First-principles data

crystal, symmetry, case, functional, result
PdNiGeSi, "Pm, #6", under uniaxial strain of +0.8% in the [100] direction, DFT (PBE), average DOS within approximately ±0.2 eV of the Fermi level 0.299 states/eV per atom
Zr4Cu4HgGe, "Cmmm, #65", (010) plane strained biaxially by -1%, DFT (PBEsol), average DOS within approximately ±0.2 eV of the Fermi level 0.744 states/eV per atom; strain energy per atom 2.114 meV/atom; mean biaxial stress (tension positive) -2.043 GPa
YCd3, "Fm-3m, #225", -, WC, average DOS within approximately ±0.2 eV of the Fermi level 0.317 states/eV per atom; Fermi-surface average of v_F 8.479 10⁵ m/s
Zn2SbBr, "R3m, #160", -, PBE+D3(BJ), average DOS within approximately ±0.2 eV of the Fermi level 0.142 states/eV per atom